Simulation summary

WRh3Pt (space group P-1, No. 2); r2SCAN; number of electrons in occupied 5d states per W atom 4.7; centre of gravity of the occupied W 5d states with respect to the Fermi energy -3.46 eV; number of electrons in occupied 4d states per Rh atom 8.2; centre of gravity of the occupied Rh 4d states with respect to the Fermi energy -3.10 eV; number of electrons in occupied 5d states per Pt atom 8.8; centre of gravity of the occupied Pt 5d states with respect to the Fermi energy -4.09 eV
Zr3Rh2Au (space group P4/mmm); r2SCAN; formation energy -0.69 eV per atom
BaV2F8 (space group C2/m, No. 12); r²SCAN+U; mean Ba Bader volume 22.5 Å3; mean V Bader volume 7.9 Å3; mean F Bader volume 13.8 Å3
NiCr7O12 (space group R3c); r²SCAN+U; number of electrons in occupied 3d states per Ni atom 8.2; centre of gravity of the occupied Ni 3d states with respect to the Fermi energy -3.24 eV; number of electrons in occupied 3d states per Cr atom 4.1; centre of gravity of the occupied Cr 3d states with respect to the Fermi energy -2.56 eV; number of electrons in occupied 2p states per O atom 5.0; centre of gravity of the occupied O 2p states with respect to the Fermi energy -3.91 eV
LiCrN2 (space group Pna2_1, No. 33); r2SCAN; average net Bader charge per Li atom 0.89 e; average net Bader charge per Cr atom 1.78 e; average net Bader charge per N atom -1.34 e
TlBe2F5 (space group C2/c); r²SCAN + SOC; VB spin splitting 0.00 meV; spin-splitting coefficient αVB 0.00 eV Å; spin-splitting energy ΔE (CB) 0.00 meV; conduction-band spin-splitting coefficient α 0.00 eV Å
PdGeRuO6 (space group P4_2nm, No. 102); r2SCAN; Ru quadrupolar coupling magnitude 168 MHz; frequency of the uppermost Ru NQR line 50.2 MHz
C4H5O2N3 (space group P2_1, No. 4); r²SCAN+rVV10; n-type DOS effective mass 3.3 m_e; CB effective density of states at 300 K 1.5e+20 per cm³; CB1–CB2 separation 0.46 eV; effective mass (holes) 4.0 m_e; effective hole mass for density of states calculations 5.0 m_e; Nv at 300 K 2.8e+20 per cm³
PS2 (space group C2); r²SCAN+rVV10 shifted to the HSE06 gap; long-wavelength limit of the optical refractive index n∞ 2.51; electronic contribution to the dielectric constant 6.29; refractive index at 589 nm 2.67; long-wavelength birefringence 0.406; birefringence at 589 nm 0.507; Vd 11
ordered VTe1.5Se0.5 (space group C2/m, No. 12); r²SCAN+rVV10; magnetisation μ0M 0.21 T; spin polarization of the density of states at the Fermi level 55 %
LiFeAs2O7 (space group C2, No. 5); r²SCAN+U; n-type DOS effective mass 30 m_e; CB effective density of states at 300 K 4.2e+21 per cm³; energy separation to the next conduction band of the same spin 0.03 eV; effective mass (holes) 3.9 m_e; effective hole mass for density of states calculations 10 m_e; Nv at 300 K 8.5e+20 per cm³
Zr2NiAl3 (space group R-3m); r2SCAN; ε1 at 633 nm -0.13; ε2 at 633 nm 18
Li2BaPH (space group Cmcm, No. 63); r2SCAN; average net Bader charge per Li atom 0.86 e; average net Bader charge per Ba atom 1.31 e; average net Bader charge per P atom -2.23 e; average net Bader charge per H atom -0.79 e
Ta2RuPt (space group I4/mmm, No. 139); r2SCAN; unscreened free-electron (Drude) plasma energy 6.32 eV; smallest eigenvalue of the unscreened plasma frequency tensor 4.93 eV; lowest plasmon excitation energy 14.26 eV; solar absorptance of an opaque sample 38 %; luminous transmittance of a 10 nm thick film 16 %; spectral extent of optical hyperbolicity 0.00 eV
NbVFe2Sb2 (space group Pm, No. 6); r2SCAN; formation energy -0.17 eV per atom
PtCuAl3 (space group P2_1/m, No. 11); r2SCAN (remark: metallic, and in good metals electrons carry most of the heat); ratio of bulk to shear moduli (K/G) 2.23; longitudinal sound velocity 5.29 km/s; transverse wave speed cT 2.80 km/s; average elastic wave velocity vm 3.13 km/s; Debye characteristic temperature 375 K; minimum phonon thermal conductivity 0.98 W/mK
Ca3PtZn8 (space group R-3m, No. 166); r2SCAN; ρλ along the worst axis 15.1 ×10⁻¹⁶ Ω m²
Ca3Si5 (space group Fdd2, No. 43); r2SCAN; average net Bader charge per Ca atom 1.38 e; average net Bader charge per Si atom -0.83 e
Ba3Sr5MnTi7O24 (space group Cm, No. 8); r²SCAN+U; elastic modulus c11 290 GPa; elastic modulus c12 55.9 GPa; elastic modulus c13 104 GPa; elastic modulus c22 289 GPa; elastic modulus c23 100 GPa; elastic modulus c33 210 GPa
ZnSnP14 (space group Pnma, No. 62); r²SCAN shifted to the HSE06 gap; index of refraction for a-polarized light (589 nm) 3.42; nb(589 nm) 3.92; nc(589 nm) 3.73
Hf4Ru3Cu (space group Pmmm, No. 47); r2SCAN (remark: metallic, and in good metals electrons carry most of the heat); ratio of bulk to shear moduli (K/G) 2.50; longitudinal sound velocity 4.65 km/s; transverse wave speed cT 2.38 km/s; average elastic wave velocity vm 2.66 km/s; Debye characteristic temperature 309 K; minimum phonon thermal conductivity 0.80 W/mK
KLiY2Se4 (space group Cmcm, No. 63); r²SCAN+rVV10; electron effective mass m* 0.55 m_e
LaPt6Ga4 (space group P-6m2); r2SCAN; lightness (L*) 78; CIE a* 2; CIELAB b* 2; chroma C* 3
niggliite (PtSn); r2SCAN; N(EF) with SOC 0.35 per eV per atom
Zr5Pb3S (space group P6_3/mcm, No. 193); r2SCAN; ε2^inter(3 eV) 14; ε2^inter(5 eV) 13
Cs3LaPm2S6 (space group C2/m, No. 12); r²SCAN+rVV10; cell volume per atom 31.0 Å³/atom
Ag3Au3Al2 (space group P-62m, No. 189); r2SCAN (remark: metallic, and in good metals electrons carry most of the heat); electronic thermal conductivity κe at 300 K estimated using the Wiedemann-Franz law 64 W/mK; ratio of bulk to shear moduli (K/G) 3.19; longitudinal sound velocity 3.86 km/s; transverse wave speed cT 1.82 km/s; average elastic wave velocity vm 2.04 km/s; Debye characteristic temperature 237 K; minimum phonon thermal conductivity 0.63 W/mK
Pd3GaSn2 (space group Cmcm); r2SCAN; DOS at EF 0.34 per eV per atom
LaRh2Ga9 (space group P6/mmm, No. 191); r2SCAN; ρλ along the worst axis 28.7 ×10⁻¹⁶ Ω m²; spin polarization P of the electric current 14 %
IrPdGe2 (space group Pmc2_1, No. 26); r2SCAN; shear modulus 78.1 GPa; elastic modulus 202 GPa; Poisson coefficient 0.29; ρ_calc 11.6 g/cm^3; bulk modulus under hydrostatic loading 160 GPa; Ranganathan–Ostoja-Starzewski anisotropy index 0.29
PdSc6S4 (space group Cmcm, No. 63); r2SCAN; shear modulus 54.6 GPa; elastic modulus 138 GPa; Poisson coefficient 0.27; ρ_calc 4.06 g/cm^3; bulk modulus under hydrostatic loading 99.1 GPa; Ranganathan–Ostoja-Starzewski anisotropy index 0.26
BaY4Te6 (space group Cmcm); r²SCAN+rVV10; principal EFG component Vzz at the Ba site 7.77 ×10²¹ V/m²; EFG asymmetry parameter η at the Ba site 0.33; Ba quadrupolar coupling magnitude 44.4 MHz; frequency of the uppermost Ba NQR line 22.6 MHz